Calculated properties

* Ta3Nb3C2N4 in Cm, No. 8, at 7.5 GPa: PBEsol DOS within ~0.4 eV of EF 0.326 states/eV per atom
* TaSiC2 in P63mc: PBEsol DOS within ~0.4 eV of EF 0.355 states/eV per atom
* Cu2As2O7 in C2/m: LDA DOS within ~0.4 eV of EF 0.395 states/eV per atom, maximum local spin moment 0.000 Bohr magnetons
* CuNiO2 in Pmmm: LDA DOS within ~0.4 eV of EF 0.618 states/eV per atom, maximum local spin moment 1.239 Bohr magnetons
* Mo5Si3 in P63/mcm, No. 193, -2% uniaxial strain along [0001]: r2SCAN DOS within ~0.4 eV of EF 0.753 states/eV per atom, total energy per atom referenced to zero strain 6.792 meV/atom, σ_uniaxial (tensile > 0) -7.351 GPa
* La3Ga2Al2Cl in Cm, No. 8, +1.6% uniaxial strain along [010]: PBEsol DOS within ~0.4 eV of EF 0.436 states/eV per atom, total energy per atom referenced to zero strain 1.866 meV/atom, σ_uniaxial (tensile > 0) 1.657 GPa
* CaMg14Nb in P-6m2, No. 187, +1.6% biaxial strain in the (0001) plane: WC DOS within ~0.4 eV of EF 0.605 states/eV per atom
* orthorhombic Co2Si, spins ferromagnetic: WC DOS within ~0.4 eV of EF 0.997 states/eV per atom, near-EF spin polarization -6.20 %, maximum local spin moment 0.349 Bohr magnetons
* Fe2PtNi5 in Pmm2, +1% uniaxial strain along [001]: PBEsol DOS within ~0.4 eV of EF 0.907 states/eV per atom, near-EF spin polarization -54.78 %, maximum local spin moment 2.912 Bohr magnetons, total energy per atom referenced to zero strain 0.650 meV/atom, σ_uniaxial (tensile > 0) 1.817 GPa
* B2 MgSc, started as Pmma: PBEsol DOS within ~0.4 eV of EF 1.106 states/eV per atom, energy relative to the CuPt-type phase -57.32 meV/atom
* skutterudite LaOs4Sb12, at 6 GPa: r2SCAN (remark: doubtful) DOS within ~0.4 eV of EF 0.305 states/eV per atom
* WS3 in P6/mmm, at 8 GPa: r2SCAN DOS within ~0.4 eV of EF 0.486 states/eV per atom
* Zr3CN2 in C2/m, No. 12, on the lattice of Ti3CN2: LDA DOS within ~0.4 eV of EF 0.230 states/eV per atom
* WMo7Ir5Pt3 in Pm, -1% uniaxial strain along [001]: r2SCAN+rVV10 DOS within ~0.4 eV of EF 0.555 states/eV per atom, total energy per atom referenced to zero strain 2.241 meV/atom, σ_uniaxial (tensile > 0) -4.712 GPa
* WTiMo2S8 in P-6m2, No. 187: LDA DOS within ~0.4 eV of EF 0.151 states/eV per atom
* WSiC2 in P3m1, -0.5% uniaxial strain along [11-20]: PBE DOS within ~0.4 eV of EF 0.332 states/eV per atom
* PbSi5C6 in P3m1, No. 156: LDA DOS within ~0.4 eV of EF 0.045 states/eV per atom
* CuIn2Al3O8 in Cm, No. 8, -1.5% biaxial strain in the (001) plane: LDA DOS within ~0.4 eV of EF 0.102 states/eV per atom, total energy per atom referenced to zero strain 4.264 meV/atom, direction-averaged in-plane stress σip (positive for tension) -4.031 GPa
* Hf2Zr3TaN6 in P3m1, No. 156, -1.5% biaxial strain in the (0001) plane: PBE DOS within ~0.4 eV of EF 0.302 states/eV per atom, total energy per atom referenced to zero strain 9.886 meV/atom, direction-averaged in-plane stress σip (positive for tension) -9.002 GPa
* Mo3VSe8 in Pmm2: MS2 DOS within ~0.4 eV of EF 0.268 states/eV per atom
* Mn3CoNi8 in P4/mmm, No. 123, +2.25% shear strain between [001] and [100]: LDA DOS within ~0.4 eV of EF 1.199 states/eV per atom, near-EF spin polarization 30.74 %, maximum local spin moment 2.693 Bohr magnetons, total energy per atom referenced to zero strain 2.511 meV/atom, τ 3.535 GPa
* B6Al2P7As in P3m1, No. 156: r2SCAN DOS within ~0.4 eV of EF 0.142 states/eV per atom
* HfZrTi2Se8 in P3m1, No. 156, +2% biaxial strain in the (0001) plane, other dimensions held: rev-vdW-DF2 DOS within ~0.4 eV of EF 0.336 states/eV per atom, total energy per atom referenced to zero strain 6.854 meV/atom, direction-averaged in-plane stress σip (positive for tension) 2.413 GPa
* CoPdNi2Si8 in Cm, -0.8% biaxial strain in the (010) plane: r2SCAN DOS within ~0.4 eV of EF 0.179 states/eV per atom, total energy per atom referenced to zero strain 1.690 meV/atom, direction-averaged in-plane stress σip (positive for tension) -2.444 GPa